HfO2 (Pca2_1), Si atom occupying a Hf lattice site complexed with an O vacancy, charge -3, spin 1/2, on the O site with 3 Hf at a mean 2.10 Å, about C1 symmetry, nucleus: Hf with 6 O at 2.03 to 2.23 Å, 3.14 Å from the atom with the most spin by HSE06 hybrid DFT (remark: hardly checked against measurements for such a metal; the electron may be partly the host's own; the orbital term is left out, and may be large; the isotropic part lacks core polarization) => principal component of A(¹⁷⁷Hf) with the smallest absolute value 183 MHz, hafnium-177 hyperfine interaction tensor eigenvalue with the middle absolute value 186 MHz, principal component of A(¹⁷⁷Hf) with the largest absolute value 215 MHz